Simulation summary

SrZnGaN (strontium zinc gallium nitride) [P4/nmm, tetragonal] by PET-MAD-S 1.6 (machine-learned potential) -> formation energy from the elements -0.55 eV atom⁻¹
BaZrWO6 [P312] by r²SCAN -> formation energy from the elements -3.08 eV atom⁻¹
MgAg3 [P63/mmc] by PBEsol+SOC -> DOS within ~0.2 eV of E_F 0.269 states/eV per atom
RuRh3 [Pmmm] by LDA -> formation energy from the elements 0.02 eV atom⁻¹